Computed values

r²SCAN predicts that Rb2MgCdF6 (Fm-3m) (+2% biaxial strain in the (001) plane) has a calculated bandgap of 5.83 eV.

MACE-MPA-0 (machine-learned potential) predicts that Zr2FeNi9 (P4/mmm) has an elastic stiffness coefficient c44 of 106.9 GPa, a polycrystalline Poisson's ratio ν (Hill average) of 0.296, a polycrystalline longitudinal sound velocity of 6.036 km/s, a transverse sound velocity vt of the polycrystalline aggregate of 3.250 km/s and a Debye temperature ΘD from the average sound velocity of 464.0 K.

HSE gives MoCrSb4 (Cm) (-1.2% (001) biaxial strain) a DOS within ~0.4 eV of EF of 0.289 states/eV per atom and a largest local magnetic moment (spin contribution) of 3.428 μ_B.

GGA-PBEsol gives InGa2Al2P5 (C222_1) an atomic volume of 21.2 Å^3/atom.

OFR2 gives Mo2NbSnS8 (Amm2) a calculated bandgap of 0.00 eV.

PET-MAD-S 1.6+D3(BJ) (machine-learned potential) predicts that W4S3Se5 (Pm) (+1.6% (001) biaxial strain, out-of-plane dimension fixed) has an elastic strain energy of 8.278 meV atom⁻¹ and a mean in-plane normal stress in the tension-positive convention of 4.094 GPa.

rigid-ion Morse (force field) gives Sr2SnO4 (Fddd) an atomic volume of 18.4 Å^3/atom.

HSE predicts that VNiSi (P6_3/mmc) has a bulk modulus K of 226 GPa.

GGA-PBEsol predicts that Sc3PtNi2 (P4/mmm) has a lowest zone-center optical phonon frequency (negative if imaginary) of 79.77 cm^-1.

DFT-LDA predicts that NbTiCSi (R3m) (remark: doubtful: it includes the strain energy of another functional's geometry) has a heat of formation of -0.64 eV atom⁻¹.

GGA-PBEsol predicts that InMn2Rh3 (P4/mmm) (+0.8% uniaxial strain along [001]) has an elastic strain energy of 0.496 meV atom⁻¹ and an applied uniaxial stress (σ > 0 for tension) of 1.246 GPa.

r²SCAN gives Ga6P2AsSb3 (P3m1) (+2% biaxial strain in the (0001) plane) an a-axis lattice constant of 4.210 Å, a lattice constant c of 20.07 Å, a ρ of 4.962 g/cm^3, a ⟨dNN⟩ of 2.488 Å, a shortest bond length from Ga to its first coordination sphere of 2.354 Å and a longest Ga–neighbour distance in the first coordination sphere of 2.662 Å.